First-principles data

crystal	space group	theory	remark	density of states within about 0.4 eV of the Fermi level [states/eV per atom]
cubic Ta₃NbC₄	Pm3̄m, #221	PBE	doubtful	0.325